Calculated properties

[hybrid DFT (HSE06)] MgO2Sr [No. 123]: calculated bandgap = 3.40 eV
[DD-RSH-CAM with spin-orbit coupling] ordered Mg0.5Zn0.5O [No. 156]: calculated bandgap = 5.42 eV; vs measured: Mg0.5Zn0.5O (alloy): band gap = 4.5 eV (film)
[DFT (r2SCAN)] RbS8Zr4 [No. 166]: calculated bandgap = 0.00 eV
[hybrid DFT (HSE06)] ClH2Nd [No. 166] (remark: 4f levels left out): calculated bandgap = 2.58 eV
[evGW0] ordered In0.5Al0.5N [No. 26]: calculated bandgap = 3.02 eV; vs measured: In0.5Al0.5N (alloy, wurtzite, P63mc): optical gap = 2.56 eV (film, sputtered on sapphire, degenerate n-type 10^20-10^21 cm-3, Burstein-Moss shifted)
[DFT (r2SCAN)] Al2BeO4 [No. 62]: calculated bandgap = 7.35 eV; vs measured: band gap = 9.0 eV (approximate value)
[r2SCAN0] Ba24MnSi7O40 [I-4m2]: calculated bandgap = 4.14 eV
[GW (G₀W₀@r2SCAN)] As4O9Sm2 [No. 2] (remark: 4f levels left out): calculated bandgap = 5.48 eV